Simulation summary

With r2SCAN, we obtain for Hf0.5Zr0.5O2:Al (Pca2₁, 6.25% cation-site substitution, 1.56% of O sites vacant for charge balance) (in-plane lattice fixed to the polar phase's (001) plane at -3% biaxial strain, most stable orientation of this phase, one Hf15Zr15Al2O63 special quasirandom structure) (remark: not checked against measurements) an energy relative to the polar Pca21 film of -54.3 meV per formula unit.
With HSE06 on r²SCAN+rVV10 geometries, we obtain for polar orthorhombic Hf0.5Zr0.5O2 with Ti substituting for 6.25% of the cations (in-plane lattice fixed to the polar phase's (001) plane at +1% biaxial strain, most stable orientation of this phase, one Hf15Zr15Ti2O64 special quasirandom structure) (remark: not checked against measurements) an energy relative to the polar Pca21 film of -3.6 meV per formula unit.
Calculations on ZrO2 with the monoclinic P21/c structure, Mg acceptors on 3.12% of the cation sublattice, O-site vacancies (1.56%) providing charge compensation (in-plane lattice fixed to the polar phase's (111) plane at +1% biaxial strain, most stable orientation of this phase, one Zr31MgO63 special quasirandom structure) with r2SCAN (remark: not checked against measurements; the monoclinic phase is strongly distorted) yield an energy relative to the polar Pca21 film of 23.1 meV per formula unit.
Calculations on polar orthorhombic ZrO2 (space group Pca2₁) (epitaxially strained to the (001) plane of the polar phase at +2% biaxial strain, in its own lowest-energy orientation) with LDA (remark: not checked against measurements) yield an energy relative to the polar Pca21 film of -9.6 meV per formula unit.
Calculations on the tetragonal (P42/nmc) phase of Hf0.5Zr0.5O2 doped with Ga on 6.25% of cation sites, with 1.56% of the O sites vacant for charge compensation (in-plane lattice fixed to the polar phase's (001) plane at -1% biaxial strain, most stable orientation of this phase, one Hf15Zr15Ga2O63 special quasirandom structure) with r2SCAN (remark: the same calculation in r2SCAN+rVV10 missed its lab check; the tetragonal cell has distorted in this method) yield an energy relative to the polar Pca21 film of 14.9 meV per formula unit.
Calculations on the tetragonal (P42/nmc) phase of Hf0.5Zr0.5O2 doped with Y on 6.25% of cation sites, with 1.56% of the O sites vacant for charge compensation (in-plane lattice fixed to the polar phase's (001) plane at +3% biaxial strain, most stable orientation of this phase, one Hf15Zr15Y2O63 special quasirandom structure) with PBEsol (remark: the same calculation in r2SCAN+rVV10 missed its lab check; the tetragonal cell is distorted, and is tetragonal only on average) yield an energy relative to the polar Pca21 film of -6.5 meV per formula unit.
Calculations on the tetragonal (P42/nmc) phase of ZrO2 doped with Ba on 3.12% of cation sites, with 1.56% of the O sites vacant for charge compensation (in-plane lattice fixed to the polar phase's (001) plane at -1% biaxial strain, most stable orientation of this phase, one Zr31BaO63 special quasirandom structure) with r²SCAN+rVV10 (remark: this method missed its lab check) yield an energy relative to the polar Pca21 film of 31.3 meV per formula unit.
With HSE06 on r²SCAN+rVV10 geometries, we obtain for Si-substituted HfO2 (monoclinic, P21/c) with a Si cation fraction of 6.25% (in-plane lattice fixed to the polar phase's (001) plane at 0% biaxial strain, most stable orientation of this phase, one Hf30Si2O64 special quasirandom structure) (remark: not checked against measurements) an energy relative to the polar Pca21 film of -37.3 meV per formula unit.
With r²SCAN+rVV10, we obtain for vacancy-compensated Ca-doped ZrO2 in the antipolar Pbca structure, 3.12% Ca on cation sites, 1.56% V_O on O sites (in-plane lattice fixed to the polar phase's (111) plane at -2% biaxial strain, most stable orientation of this phase, one Zr31CaO63 special quasirandom structure) (remark: not checked against measurements) an energy relative to the polar Pca21 film of -19.3 meV per formula unit.
With LDA, we obtain for the non-polar Pbcn phase of HfO2 with 6.25% of the cations replaced by Ce (in-plane lattice fixed to the polar phase's (111) plane at +3% biaxial strain, most stable orientation of this phase, one Hf30Ce2O64 special quasirandom structure) (remark: not checked against measurements) an energy relative to the polar Pca21 film of 70.3 meV per formula unit.
Calculations on Si-doped t-Hf0.5Zr0.5O2 (P42/nmc, 6.25% Si on cation sites) (in-plane lattice fixed to the polar phase's (111) plane at -1% biaxial strain, most stable orientation of this phase, one Hf15Zr15Si2O64 special quasirandom structure) with PBEsol (remark: the same calculation in r2SCAN+rVV10 missed its lab check; the tetragonal cell is distorted, and is tetragonal only on average) yield an energy relative to the polar Pca21 film of -32.3 meV per formula unit.
Calculations on antipolar orthorhombic (Pbca) HfO2 (clamped to the polar phase's (011) plane at +2% biaxial strain, in its own lowest orientation) with PBEsol (remark: not checked against measurements) yield an energy relative to the polar Pca21 film of -5.4 meV per formula unit.
With HSE06 on r²SCAN+rVV10 geometries, we obtain for Ce-substituted Hf0.5Zr0.5O2 (monoclinic, P21/c) with a Ce cation fraction of 6.25% (in-plane lattice fixed to the polar phase's (001) plane at -3% biaxial strain, most stable orientation of this phase, one Hf15Zr15Ce2O64 special quasirandom structure) (remark: not checked against measurements) an energy relative to the polar Pca21 film of -38.8 meV per formula unit.
Calculations on vacancy-compensated Sc-doped ZrO2 in the antipolar Pbca structure, 6.25% Sc on cation sites, 1.56% V_O on O sites (in-plane lattice fixed to the polar phase's (001) plane at +3% biaxial strain, most stable orientation of this phase, one Zr30Sc2O63 special quasirandom structure) with HSE06 on r²SCAN+rVV10 geometries (remark: not checked against measurements) yield an energy relative to the polar Pca21 film of -10.3 meV per formula unit.
Calculations on polar orthorhombic HfO2 with Ti substituting for 6.25% of the cations (in-plane lattice fixed to the polar phase's (111) plane at +2% biaxial strain, most stable orientation of this phase, one Hf30Ti2O64 special quasirandom structure) with LDA (remark: not checked against measurements) yield an energy relative to the polar Pca21 film of 0.0 meV per formula unit.
Calculations on the tetragonal (P42/nmc) phase of HfO2 doped with Mg on 3.12% of cation sites, with 1.56% of the O sites vacant for charge compensation (in-plane lattice fixed to the polar phase's (111) plane at -2% biaxial strain, most stable orientation of this phase, one Hf31MgO63 special quasirandom structure) with r2SCAN (remark: the same calculation in r2SCAN+rVV10 missed its lab check; the tetragonal cell is distorted, and is tetragonal only on average) yield an energy relative to the polar Pca21 film of 39.1 meV per formula unit.